Simulation summary

formula & symmetry & system & theory & calculated E$_{g}$ [eV] & observed \\
\hline
cadmium selenide & F$\bar{4}$3m & same cell size and shape as CdS & optB88-vdW & 0.9 & unstrained CdSe (sphalerite, F-43m): band gap = 1.7 eV (300 K, direct) \\